First-principles data

| compound | system | theory | remark | Mo 3d5/2 binding energy (referenced to the Fermi level, calibrated to one measured line) [eV] | binding energy offset of the molybdenum 3d5/2 photoemission peak from the substrate's own peak [eV] |
|---|---|---|---|---|---|
| O(2×1)/Mo(110) with threefold-hollow adsorption at θ_O = 0.5 | surface Mo atom (bonded to O and 10 Mo, and to Cl of the adsorbate; 1.1 Å below the adsorbate-free surface's top heavy atom) beside reacted AlMe2Cl (split into CH3AlCl (on Mo and O) and CH3 (on Mo)), areal coverage of 0.89 per square nanometer | RPBE ΔSCF on r2SCAN+rVV10 geometries | its lab check passed, but had no case like this; other products may be lower | 227.87 | -0.02 |